Simulation summary

Calculations on the Va_Te (q = 0) defect in rock-salt lead telluride in Fm-3m, no. 225 (tellurium-rich environment) with r2SCAN+rVV10 yield a defect formation energy of 2.41 eV.